First-principles data

Crystal & Symmetry & Functional & Remark & Heat of formation [eV atom⁻¹] \\
\hline
In2Sc2YN5 & Amm2 & LDA & doubtful: it includes the strain energy of another functional's geometry & -1.26 \\